Computed values

Task: estimate the optB88-vdW result for ZnLaAsO (space group R-3m) (remark: doubtful: it includes the strain energy of another functional's geometry).
Answer: energy of formation -2.00 eV per atom

Q: What does HSE06 give for CaVZnF6 (space group P312) (+3.6% biaxial strain in the (0001) plane)?
A: The lowest optical phonon at the zone centre (negative if imaginary) is 119.1 cm⁻¹.

Task: estimate the r2SCAN result for AlGa4As3N2 (space group C2).
Answer: calculated smallest direct gap 1.003 eV

Task: estimate the r2SCAN result for Cu3PdHg2 (space group P-3m1).
Answer: density of states within about 0.4 eV of the Fermi level 0.301 states/eV per atom, highest zone-centre vibration of the computed cell 173.1 cm⁻¹ and energy of mixing from PdCu and HgCu in the Pm-3m structure -41.70 meV/atom